With r2SCAN meta-GGA, we obtain for AuAl2 (purple plague) (space group I4/mcm) an enthalpy of formation of -0.17 eV/atom. Measurements on AuAl2 (Fm-3m) find a formation enthalpy of -30.2 kcal/mol (298 K).
With HSEsol, we obtain for Ge3S4Te2 (space group Fdd2) an enthalpy of formation of -0.25 eV/atom.
Calculations on the titanium vanadium molybdenum boride TiVMoB7 (space group P2/m) with r2SCAN meta-GGA yield an enthalpy of formation of -0.64 eV/atom.
With r2SCAN+D4, we obtain for (HS2O7)(N2S3) (space group P-1) an enthalpy of formation of -0.69 eV/atom.
Calculations on CsRbK4P2 (space group R-3m) with r2SCAN+rVV10 yield an enthalpy of formation of -0.35 eV/atom.
With r2SCAN meta-GGA, we obtain for the potassium nickel germanide KNi5Ge3 (space group Cmcm) an enthalpy of formation of -0.22 eV/atom.
Calculations on the cobalt manganese oxide CoMnO2 (space group Fd-3m) with r2SCAN+U yield an enthalpy of formation of -1.60 eV/atom.
Calculations on chalcopyrite lithium aluminum telluride with DFT-LDA yield an enthalpy of formation of -0.69 eV/atom.